formula & space group & theory & remark & energy of mixing from Mg3Au2Ge4 and Mg3Au2In4 in the C2/m structure [meV/atom] \\
\hline
Mg$_{3}$Au$_{2}$In$_{2}$Ge$_{2}$ & Cm, no. 8 & MACE-MPA-0 (machine-learned potential) & doubtful: the cell and its end members may not have kept one structure & 10.05 \\